Simulation summary

Within optB88-vdW//r²SCAN+rVV10, the reaction O-H* + Ru(tmm)(CO)3 → O-Ru(CO)3(tmm·H)* (Ru(tmm)(CO)3 = tricarbonyl(trimethylenemethane)ruthenium) at a full inhibitor layer of (3-aminopropyl)triethoxysilane (bound by APTES + H* → SiC7H18NO2* + C2H6O; 1.4 per nm²), less one molecule per cell, on amorphous SiO2 with 4.1 OH per nm² (1.45 nm² cell) (remark: not checked against measurements; from a constrained structure, not a true saddle; one patch of a glass that a learned potential made; the slab has a lower form) is found to have a transition-state energy (relative to the separated reactants) of 0.40 eV, an activation barrier (from the adsorbed state) of 1.38 eV and a shift of the transition-state energy by the inhibitor (inhibited less uninhibited surface, each at its best site) of 0.50 eV.
Within HSE06-D3(BJ)//r²SCAN+rVV10, the reaction O-H* + Hf(NO3)4 → O-Hf(NO3)3* + HNO3 on a-Al2O3 (7.2 OH/nm²) (A = 1.11 nm² per cell) (remark: r2SCAN+rVV10 missed its lab check on barriers; one patch of a glass that a learned potential made; other bonds change too; the slab has a lower form) is found to have a transition-state energy (relative to the separated reactants) of -1.22 eV.
Within r²SCAN+rVV10, the reaction MoCl5 → MoCl4* + Cl* at a full inhibitor layer of p-toluidine (bound by toluidine → C7H8N* + ½ H2; 2.0 per nm²), less one molecule per cell, on bare W(110) (1.48 nm² cell) (remark: not checked against measurements; from a constrained structure, not a true saddle) is found to have a transition-state energy (relative to the separated reactants) of -7.52 eV, an activation barrier (from the adsorbed state) of 0.15 eV and a shift of the transition-state energy by the inhibitor (inhibited less uninhibited surface, each at its best site) of -0.76 eV.
The reaction RuO4 → RuO4* (in which the surface's Si-N bond parts) at a full inhibitor layer of butylamine (bound by BuNH2 → C4H11N*; 1.7 per nm²), less one molecule per cell, on amorphous Si3N4 film surface with NH2 and NH site densities of 4.3 and 4.3 nm⁻², respectively (A = 1.16 nm² per cell) was studied in optB88-vdW//r²SCAN+rVV10 (remark: not checked against measurements; a lower path may exist; from a constrained structure, not a true saddle; its edge-sharing tetrahedra may be unusually reactive; one patch of a glass that a learned potential made; the slab has a lower form), where its transition-state energy (relative to the separated reactants) equals 1.55 eV and its shift of the transition-state energy by the inhibitor (inhibited less uninhibited surface, each at its best site) equals 1.36 eV.